Calculated properties

* ordered Sr₀.₅Ca₀.₅PbO₃ (space group P4/mmm, No. 123): GGA-PBEsol (remark: doubtful: it includes the strain energy of another functional's geometry) enthalpy of formation -1.5 eV per atom